DFT results

We ran AM05 on BaSn3S4 (Cmmm) and found that its arithmetic mean of the Voigt and Reuss shear moduli is 26.95 GPa, its polycrystalline Young's modulus (Hill) is 69.24 GPa, its Poisson's ratio (Voigt–Reuss–Hill average) is 0.285, its polycrystalline longitudinal sound velocity is 4.291 km/s, its v_t (polycrystal) is 2.354 km/s and its Debye temperature from elastic constants is 261.9 K.
When Na3GaI4 (I4/mmm) (ε_[110] = +1.5%, uniaxial) is calculated with DFT-HSE06, the mean atomic volume is 35 Å³/atom.